Computed values

formula & case & theory & remark & net number of Mo atoms deposited per unit area per cycle at 400 °C [atoms/nm²] \\
\hline
thermal Mo ALD on Mo(110) using MoH2(EtCp)2 followed by N2O & doses: 10 Pa for 2 s then 100 Pa for 10 s, with 5 s purges & a mean-field microkinetic model on optB88-vdW//rev-vdW-DF2 (worse than guessing on published processes) & this model missed its lab check; the precursor already loosens a ligand as it lands; the model has no sink for the precursor's carbon, so any that stays limits growth; saturation is unsure, as dense layers rebuild the surface; self-limited growth, with solid MoO2 favoured & 1.1 \\